First-principles data

When a (0001)-oriented α-quartz SiO2 surface (slab thickness = 12.7 Å) is calculated with r2SCAN, the electron affinity (EA) is 4.22 eV. Measurements on SiO2 (phase not stated) find an electron affinity of 0.9 eV. We ran PBEsol on substitutional selenium on the sulfur site in a sheet of Ga1 S1 (substituted fraction x = 1/18) and found that its electron affinity (EA) is 3.82 eV. When a (11-20)-oriented rhombohedral B1 In1 P2 surface (space group R3m) (slab thickness = 3.7 Å) is calculated with WC, the electron affinity (EA) is 4.17 eV. When the (11-20) surface of Cs2BrCl (space group R-3m) (5.0 Å film) is calculated with LAK, the electron affinity (EA) is 1.04 eV. We ran vdW-DF on a sheet of monoclinic ordered WSe1.5S0.5 (space group Cm) (number of layers: 1) (remark: doubtful) and found that its electron affinity (EA) is 3.63 eV. We ran PBE on a (1 1 0)-oriented zinc blende AlN surface (slab thickness = 7.7 Å) and found that its electron affinity (EA) is 3.01 eV. Experimentally, AlN (P63mc) has an electron affinity of 1.9 eV. We ran PBE+D3 on a (1 0 0)-oriented tetragonal Al1 In2 Sb3 surface (space group I-4m2) (slab thickness = 4.5 Å) and found that its electron affinity (EA) is 3.76 eV. We ran HSE06@PBE on a (11-20)-oriented rhombohedral C2 Si1 Zr1 surface (space group R3m) (slab thickness = 9.9 Å) and found that its electron affinity (EA) is 2.48 eV. We ran MS2 on the (11-20) surface of wurtzite InSb (space group P63mc) (9.4 Å film) and found that its electron affinity (EA) is 3.84 eV. Experiment gives InSb (phase not stated) an electron affinity of 4.59 eV (77 K). We ran PBE+D3 on a (11-20)-oriented trigonal Al1 Ga2 P3 surface (space group P3m1) (slab thickness = 7.7 Å) and found that its electron affinity (EA) is 4.19 eV. We ran LDA on a sheet of alpha-SnO (space group P4/nmm) (1 layer) and found that its electron affinity (EA) is 2.51 eV. As measured, SnO (P4/nmm) has an electron affinity of 3.8 eV (printed film about 4 nm thick, UPS). When a sheet of As2 Br5 Cl1 I6 Sb2 is calculated with r2SCAN (remark: doubtful), the electron affinity (EA) is 3.89 eV. We ran PBE on a (11-20)-oriented trigonal As1 Ga2 N1 surface (space group P3m1) (slab thickness = 3.6 Å) and found that its electron affinity (EA) is 3.27 eV. When the (100) surface of La4N2S3 (space group Pnnm) (10.2 Å film) is calculated with r2SCAN+D3(BJ), the electron affinity (EA) is 3.18 eV. When the (110) surface of LiAlF4 (space group P-43m) (8.8 Å film) is calculated with HSE06@PBE, the electron affinity (EA) is 2.57 eV. When a (11-20)-oriented rhombohedral ordered InP0.6Sb0.4 surface (space group R3m) (slab thickness = 4.3 Å) is calculated with r2SCAN+D4, the electron affinity (EA) is 3.60 eV.